stepped Mo(321) with one Mo atom at a depth of 0.7 Å replaced by Nb by rev-vdW-DF2 → height of Nb above the clean surface's top atoms -0.61 Å, displacement of Nb from the lattice site 0.13 Å, distance from Nb to the nearest Mo 2.70 Å, Bader charge of Nb 0.47 e, largest displacement of a host atom 0.05 Å
Al-terminated θ-CuAl$_{2}$(001) with one Cu atom 1.0 Å below the surface replaced by Nb by rev-vdW-DF2 → height of Nb above the clean surface's top atoms -0.74 Å, displacement of Nb from the lattice site 0.44 Å, distance from Nb to the nearest Al 2.67 Å, distance from Nb to the nearest Cu 2.74 Å, Bader charge of Nb -0.56 e, largest displacement of a host atom 1.03 Å
hexagonal MoSi$_{2}$(10-11) surface (Si-terminated) containing one Nb-on-Mo point defect at a depth of 2.4 Å by rev-vdW-DF2 → height of Nb above the clean surface's top atoms -2.32 Å, displacement of Nb from the lattice site 0.06 Å, distance from Nb to the nearest Si 2.54 Å, distance from Nb to the nearest Mo 3.12 Å, Bader charge of Nb 0.76 e, largest displacement of a host atom 0.10 Å